| Compound | Space group | Case | Theory | Remark | Result | experimental value |
|---|---|---|---|---|---|---|
| cubic ordered Mo0.75W0.25 | Pm-3n | cell parameters taken from Ta3W | BLYP | doubtful | near-Fermi-level density of states (DOS, window half-width ≈ 0.2 eV) 0.586 states/eV per atom | - |
| orthorhombic Y2Pt2In | Immm | - | HSE06 | - | formation enthalpy -1.20 eV/atom | - |
| tetragonal NbAl3 | P4/mmm | - | PET-OMat-S (machine-learned potential) | - | formation enthalpy -0.14 eV/atom | NbAl3 (I4/mmm): formation enthalpy -28.4 kcal/mol (298 K) |
| L12 Pt3Pb | - | - | MS-B86bl | - | near-Fermi-level density of states (DOS, window half-width ≈ 0.2 eV) 0.306 states/eV per atom; mean Fermi speed 3.066 10⁵ m/s | - |
| hexagonal ordered Ge0.5Si0.5C | P-6m2 | at 4.5 GPa | rev-vdW-DF2 | - | lowest zone-center optical phonon frequency (negative if imaginary) 59.50 1/cm; average lattice thermal conductivity at 300 K 29.89 W/m·K; phonon thermal conductivity κph in the plane normal to c at 300 K 43.15 W/m·K; c-axis phonon thermal conductivity κph at T = 300 K 3.373 W/m·K; mean κ_lat of the monoisotopic crystal at T = 300 K 31.06 W/m·K | - |
| Y2ScCu | P4mm | - | PBEsol | - | calculated band gap 0.00 eV | - |
| orthorhombic BePbPAs | I2_12_12_1 | cell parameters taken from BeSnPAs | r2SCAN | - | near-Fermi-level density of states (DOS, window half-width ≈ 0.2 eV) 0.018 states/eV per atom | - |
| tetragonal ordered PbS0.25Se0.75 | P4/mmm | - | HSEsol | - | calculated band gap 0.66 eV | - |
| GeSi6C | R3m | at 15 GPa | MS1 | - | near-Fermi-level density of states (DOS, window half-width ≈ 0.2 eV) 0.024 states/eV per atom | - |
| monoclinic ordered CuGa0.5Al0.5SSe | C2 | - | r2SCAN | - | lattice parameter a 7.704 Å; unit-cell parameter b 10.79 Å; lattice parameter c 5.437 Å; theoretical density 4.622 g/cm3; nearest-neighbor distance averaged over all atoms 2.316 Å; interaxial angle β in the conventional cell 134.9 deg | - |
| tetragonal Hf2RhCu3 | P4mm | at 8 GPa | WC | - | near-Fermi-level density of states (DOS, window half-width ≈ 0.2 eV) 0.495 states/eV per atom | - |
| rhombohedral Pt3C | R-3c | - | MACE-MPA-0 (machine-learned potential) | - | formation enthalpy 0.41 eV/atom | - |